First-principles data

Task: estimate the PW91 result for a (1 1 0)-oriented surface of rutile (TiO2) (film thickness 9.7 Å) (remark: doubtful: it includes the strain energy of another functional's geometry).
Answer: surface energy σ 0.72 J/m^2
As measured, TiO2 (rutile, P42/mnm) has a mean surface energy of 2.2 J/m² (anhydrous surface).

Q: What does DFT-PBE give for a (1 0 1)-oriented surface of tetragonal ZnIn2 [I4/mcm] (film thickness 6.5 Å)?
A: The surface energy σ is 0.44 J/m^2.